With DFT-r2SCAN, we obtain for rhombohedral Sc4IrAu2 [R-3m, No. 166] an imaginary dielectric function ε_2 (interband only) at 0.5 eV of 45, an imaginary dielectric function ε_2 (interband only) at 0.75 eV of 32, an imaginary dielectric function ε_2 (interband only) at 1 eV of 41, an imaginary dielectric function ε_2 (interband only) at 1.25 eV of 36, an imaginary dielectric function ε_2 (interband only) at 1.5 eV of 22 and an imaginary dielectric function ε_2 (interband only) at 2 eV of 11.